{"compound": "In3Ga3N4As2", "space_group": "No. 8", "system": "neutral vacant In site (next to 1 N), relative to the pure elements, supercell of 36 atoms", "method": "vdW-DF2", "remark": "doubtful: it includes the strain energy of another functional's geometry", "E_f [eV]": -1.94}
{"compound": "HgI2", "system": "neutral vacant I site (site 1 of 3) in a sheet, 24-atom simulation cell, Hg-rich chemical potentials", "method": "SG4", "remark": "doubtful: it includes the strain energy of another functional's geometry", "E_f [eV]": 1.24}
{"compound": "MgNi4As2", "space_group": "No. 136", "system": "neutral Mg antisite on the Ni site, relative to the pure elements, supercell of 28 atoms", "method": "r2SCAN", "E_f [eV]": 0.31}
{"compound": "Zr3Ta5C8", "space_group": "No. 8", "system": "neutral vacant C site (site 6 of 8), relative to the pure elements, supercell of 48 atoms", "method": "r²SCAN+D3(BJ)-ATM+SOC", "remark": "doubtful: it includes the strain energy of another functional's geometry", "E_f [eV]": 0.95}
{"compound": "Pt9Sn2Bi", "space_group": "No. 123", "system": "neutral vacant Sn site, relative to the pure elements, supercell of 24 atoms", "method": "optPBE-vdW", "remark": "doubtful: it includes the strain energy of another functional's geometry", "E_f [eV]": 1.18}
{"compound": "Co7Ge", "space_group": "Pmm2", "system": "neutral Co-on-Ge antisite, 32-atom cell, Ge-rich", "method": "PBEsol", "E_f [eV]": 0.35}
{"compound": "ScPd5Si", "space_group": "No. 123", "system": "neutral vacant Sc site, relative to the pure elements, supercell of 28 atoms", "method": "r²SCAN+SOC", "remark": "doubtful: it includes the strain energy of another functional's geometry", "E_f [eV]": 5.09}
{"compound": "Ba2CdH6", "space_group": "I4/mmm", "system": "neutral Ba vacancy, 45-atom cell, from the pure elements", "method": "LDA", "remark": "doubtful: it includes the strain energy of another functional's geometry", "E_f [eV]": 5.44}
{"compound": "CsSbCl6", "space_group": "No. 148", "system": "neutral vacant Cs site, relative to the pure elements, supercell of 32 atoms", "method": "rMS-RPBEl", "remark": "doubtful: it includes the strain energy of another functional's geometry", "E_f [eV]": 5.51}
{"compound": "W3MoS6Se2", "space_group": "No. 187", "system": "neutral vacant W site (next to 3 S and 3 Se), relative to the pure elements, supercell of 36 atoms", "method": "rVV10", "E_f [eV]": 4.56}
{"compound": "PbB2ZrO6", "space_group": "R-3", "system": "neutral B vacancy, 30-atom cell, from the pure elements", "method": "PBEsol", "E_f [eV]": 9.58}
{"compound": "ordered AlAs0.75Sb0.25", "space_group": "No. 156", "system": "neutral As antisite on the Sb site (site 2 of 2), relative to the pure elements, supercell of 64 atoms", "method": "r2SCAN", "E_f [eV]": -0.94}